LDA predicts that SnCuO₂ (P4mm) has a bulk modulus of 40 GPa.
PET-OMAD-S (machine-learned potential) gives IrCu₂Al₆ (P2/m) a bulk modulus of 111 GPa.
PET-OMat-S (machine-learned potential) predicts that Zr₃Sn₃N₈ (R-3m) has a bulk modulus of 172 GPa.
PET-OMat-S (machine-learned potential) gives Fe3Li (Pm-3m) a bulk modulus of 89 GPa.
rigid-ion Morse (force field) gives BaSrZrSnO₆ (Pmmm) a bulk modulus of 166 GPa.
PBE predicts that rock-salt InN (Fm-3m) has a bulk modulus of 160 GPa. Experiment gives InN (Fm-3m) a bulk modulus of 163 GPa (rock-salt, high-pressure phase, zero-pressure value, energy-dispersive XRD).
GFN1-xTB (tight binding) gives face-centered cubic Sn a bulk modulus of 184 GPa. When Sn (β, I41/amd) is measured, the bulk modulus is 58.2 GPa (293 K).
SCAN gives Ag (Fm-3m) a bulk modulus of 110 GPa. As measured, it has a bulk modulus of 105 GPa (adiabatic).
GFN1-xTB (tight binding) predicts that fluorite-type CoSi₂ has a bulk modulus of 174 GPa. Experiment gives CoSi2 (Fm-3m) a bulk modulus of 158 GPa (298 K, 660 A film on Si(100), from fitted C11 and C12, Brillouin scattering).
optB88-vdW predicts that bcc Rb has a bulk modulus of 7 GPa. As measured, it has a bulk modulus of 2.66 GPa (298 K, isothermal).
r2SCAN predicts that cubic perovskite AgMgF₃ has a bulk modulus of 96 GPa.
PBE predicts that PbSrZr₂O₆ (Pmm2) has a bulk modulus of 118 GPa.
SevenNet-l3i5 (machine-learned potential) predicts that Na3Ta2NbO9 (P-3m1) has a bulk modulus of 188 GPa.
PBEsol predicts that TaAs (I4₁md) has a bulk modulus of 191 GPa.
optB86b-vdW gives fcc Ru a bulk modulus of 328 GPa. Experiment gives Ru (P63/mmc) a bulk modulus of 320.8 GPa (298 K, isothermal).
SevenNet-0 (machine-learned potential) gives ordered Pt₂Ge₁.₅Si₁.₅ (Pm) a bulk modulus of 107 GPa.
PET-OMAD-S (machine-learned potential) predicts that ordered Cd₀.₂₅Mg₀.₇₅S₀.₅Se₀.₅ (P3m1) has a bulk modulus of 51 GPa.
PET-MAD-S 1.6 (machine-learned potential) predicts that TlGeI₃ (Cmcm) has a bulk modulus of 19 GPa.
SevenNet-0 (machine-learned potential) predicts that ZrTiMn (Imma) (remark: doubtful: it relaxed to a cell whose proportions differ from the given one's by over 8%) has a bulk modulus of 150 GPa.
PET-MAD-S 1.6 (machine-learned potential) gives Sn₄C₃Ge (Amm2) a bulk modulus of 94 GPa.
PET-OMat-S (machine-learned potential) gives TaNbC2 (P-6m2) a bulk modulus of 228 GPa.
MACE-MPA-0 (machine-learned potential) gives ScBiIn₂O₆ (P-3m1) a bulk modulus of 139 GPa.
MACE-MPA-0 (machine-learned potential) predicts that LiInS₂ (P3m1) has a bulk modulus of 34 GPa.
PET-MAD-S 1.6 (machine-learned potential) gives ordered Sc₀.₇₅In₀.₂₅N (I4/mmm) a bulk modulus of 189 GPa.
LDA predicts that Li3Cd (Fm-3m) has a bulk modulus of 32 GPa.
SevenNet-0+D3(BJ) (machine-learned potential) predicts that ordered MoS₁.₅Te₀.₅ (Imm2) has a bulk modulus of 59 GPa.
rVV10 predicts that ordered W₀.₂₅Mo₀.₇₅O₃ (Pm) has a bulk modulus of 61 GPa.
PBEsol predicts that cubic perovskite PbSnO₃ has a bulk modulus of 158 GPa.
PBE+D3(BJ) gives ScBiSe₂Te (R3m) a bulk modulus of 41 GPa.
GFN1-xTB (tight binding) predicts that ordered AlP₀.₂₅As₀.₇₅ (Pmm2) has a bulk modulus of 68 GPa.
MACE-MPA-0 (machine-learned potential) predicts that ordered Zr₀.₂Hf₀.₈N (I4/m) has a bulk modulus of 275 GPa.
PBEsol predicts that LiAgCl₂ (R3m) has a bulk modulus of 28 GPa.